LiCu2Sn (P63/mmc) was studied in DFT-r2SCAN, where its ρ_el-ph (T = 300 K, lowest-resistivity direction) equals 6.82 micro-ohm cm, its ρ_max/ρ_min over crystal directions equals 1.13, its phonon contribution to the resistivity at 77 K (Ziman formula, r2SCAN meta-GGA) equals 1.26 micro-ohm cm, its temperature coefficient of the phonon-limited resistivity at 300 K in r2SCAN equals 0.36 % per K, its Drude mean free time of electrons at 300 K from the r2SCAN functional equals 17.5 fs and its unscreened plasma frequency ω_p from the r²SCAN functional equals 6.15 eV.